tetragonal SnTiTe$_{4}$ (I$\bar{4}$), In incorporated on the Sn sublattice (In$_\text{Sn}$), 1 in 5; r2SCAN meta-GGA; ΔE$_{sub}$: 0.01 eV
tetragonal Ga$_{5}$ZnO$_{8}$ (I$\bar{4}$m2), neutral Ga monovacancy (V$_\text{Ga}$) (6-fold site), 28-atom cell, from the pure elements; HSE06 hybrid DFT (remark: doubtful: it includes the strain energy of another functional's geometry); energy of formation: 2.14 eV
MgHg2Te3 (Imm2), (010) surface, 20.6 Å film; PBEsol+D3(BJ); E$_{vac}$ − E$_{VBM}$: 5.24 eV
Ti4IrCu, (110) film, about 8 Å thick, with Au for the outermost Cu; BEEF-vdW (remark: doubtful); WF: 4.31 eV